Calculated properties

* [Mn(CH2N5)2(H2O)4] in water, octahedral, sextet, ligand bound by 2 ring N; ligand, in any protonation state: 5-aminotetrazolate: B3LYP-D4/C-PCM with no outer waters d(O–H) of the most positively charged hydrogen 0.971 Å, zero-point energy correction 535.9 kJ mol⁻¹, coordination number of manganese 6
* [Mo(SO4)(H2O)5]+ in water, octahedral, quartet, ligand bound by 1 sulfuryl O; ligand, in any protonation state: sulfate: B3LYP-D4/C-PCM with no outer waters d(O–H) of the most positively charged hydrogen 0.974 Å, zero-point energy correction 374.1 kJ mol⁻¹, coordination number of molybdenum 6
* [AsO3(H3SiO4)]²⁻(aq), tetrahedral, singlet, ligand bound by 1 O, protonated at O ×3; ligand, in any protonation state: silicate: B3LYP-D4/C-PCM with no outer waters d(O–H) of the most positively charged hydrogen 0.969 Å, zero-point energy correction 149.0 kJ mol⁻¹, coordination number of arsenic 4
* [TiO(C2H3NO2)(OH)2]²⁻(aq), distorted square pyramidal, singlet, ligand bound by 1 O on N and 1 carbonyl O; ligand, in any protonation state: acetohydroxamate: B3LYP-D4/C-PCM with no outer waters d(O–H) of the most positively charged hydrogen 0.967 Å, zero-point energy correction 217.3 kJ mol⁻¹, coordination number of titanium 5
* [Sn(H3SiO4)(OH)(H2O)2] in water, seesaw, singlet, ligand bound by 1 O, protonated at O ×3; ligand, in any protonation state: silicate: B3LYP-D4/C-PCM with no outer waters d(O–H) of the most positively charged hydrogen 0.972 Å, zero-point energy correction 285.2 kJ mol⁻¹, coordination number of tin 4
* aqueous [Ce(C2H5O7P2)(OH)(H2O)4], dodecahedral, singlet, ligand bound by 3 phosphoryl O, protonated at alcohol O and phosphoryl O; ligand, in any protonation state: 1-hydroxyethane-1,1-diphosphonate: B3LYP-D4/C-PCM with no outer waters d(O–H) of the most positively charged hydrogen 0.971 Å, zero-point energy correction 535.5 kJ mol⁻¹, coordination number of cerium 8
* [Zr(C4H4O5)(OH)2(H2O)2] in water, distorted pentagonal bipyramidal, singlet, ligand bound by 1 alcohol OH and 2 carboxyl O, protonated at coordinated alcohol O; ligand, in any protonation state: L-malate: B3LYP-D4/C-PCM with no outer waters d(O–H) of the most positively charged hydrogen 0.972 Å, zero-point energy correction 425.8 kJ mol⁻¹, coordination number of zirconium 7
* aqueous [Zn(C5H7NO4)(H2O)3], trigonal bipyramidal, singlet, ligand bound by 1 amine N and 1 carboxyl O; ligand, in any protonation state: L-glutamate: B3LYP-D4/C-PCM with no outer waters d(O–H) of the most positively charged hydrogen 0.972 Å, zero-point energy correction 534.9 kJ mol⁻¹, coordination number of zinc 5
* [Ce(C7H3NO4)(H2O)6]+ in water, capped square antiprismatic, doublet, ligand bound by 2 carboxyl O and 1 ring N; ligand, in any protonation state: dipicolinate: B3LYP-D4/C-PCM with no outer waters d(O–H) of the most positively charged hydrogen 0.970 Å, zero-point energy correction 619.7 kJ mol⁻¹, coordination number of cerium 9
* [Mn(C3H2O4)(OH)(H2O)3]− in water, trigonal bipyramidal, sextet, ligand bound by 1 carboxyl O; ligand, in any protonation state: malonate: B3LYP-D4/C-PCM with no outer waters d(O–H) of the most positively charged hydrogen 0.971 Å, zero-point energy correction 362.3 kJ mol⁻¹, coordination number of manganese 5
* [Sn(HPO4)(OH)(H2O)]− in water, distorted trigonal pyramidal, singlet, ligand bound by 1 phosphoryl O, protonated at phosphoryl O; ligand, in any protonation state: phosphate: B3LYP-D4/C-PCM with no outer waters d(O–H) of the most positively charged hydrogen 0.972 Å, zero-point energy correction 167.6 kJ mol⁻¹, coordination number of tin 3
* [Ag(C2H3O2)(OH)]− in water, linear, singlet, ligand bound by 1 carboxyl O; ligand, in any protonation state: acetate: B3LYP-D4/C-PCM with no outer waters d(O–H) of the most positively charged hydrogen 0.969 Å, zero-point energy correction 160.8 kJ mol⁻¹, coordination number of silver 2